compound & symmetry & system & theory & result \\
\hline
Li2FeO2 & C2/m & - & r2SCAN+U & volume 9 Å³ per atom \\
YMg2Sn & P4/mmm & 119Sn Mössbauer spectrum & r2SCAN & isomer shift against CaSnO3 or SnO2 (Sn) 1.81 mm/s; quadrupole splitting (Sn) -1.36 mm/s; field gradient Vzz (Sn) 16.4 ×10²¹ V/m²; field gradient's asymmetry (Sn) 0.00 \\
Ca2NiSbO6 & P2_1/m, No. 11 & - & r2SCAN+U & site moments (Ni) 1.28 μB \\
Pt5Cu3 & R-3m, No. 166 & - & r2SCAN & states at Fermi level with spin-orbit coupling 0.54 per eV per atom; cohesive energy with spin-orbit coupling 4.83 eV/atom \\